Calculations on a sheet of La2GeI2 (P-3m1) (2 layers) with rVV10 yield a cleavage energy E$_{cl}$ of 0.27 J m-2.
Calculations on a two-dimensional structure of WSTe (R3m) (4-layer slab) with r²SCAN+rVV10+SOC yield a cleavage energy E$_{cl}$ of 0.39 J m-2.
With r²SCAN+D3(BJ), we obtain for a sheet of AuPS2 (Pm) (2 layers) a cleavage energy E$_{cl}$ of 0.39 J m-2.
Calculations on a two-dimensional structure of LiInI$_4$O$_{12}$ (P$\bar{1}$) (2-layer slab) with PET-MAD-S 1.6+D3(BJ) (machine-learned potential) yield a cleavage energy E$_{cl}$ of 0.63 J m-2.
Calculations on a two-dimensional structure of SrI$_2$ (R$\bar{3}$m) (2-layer slab) with rVV10 yield a cleavage energy E$_{cl}$ of 0.22 J m-2.
With r²SCAN+D3(BJ), we obtain for a two-dimensional structure of PtNb$_2$S$_4$Se$_2$ (C2/m) (2-layer slab) a cleavage energy E$_{cl}$ of 0.47 J m-2.
Calculations on a two-dimensional structure of SiSb$_2$Te$_4$ (R$\bar{3}$m) (2-layer slab) with optPBE-vdW yield a cleavage energy E$_{cl}$ of 0.31 J m-2.
With r²SCAN+D3(BJ), we obtain for a two-dimensional structure of ScSe$_5$ (Cmcm) (2-layer slab) (remark: doubtful) a cleavage energy E$_{cl}$ of 0.31 J m-2.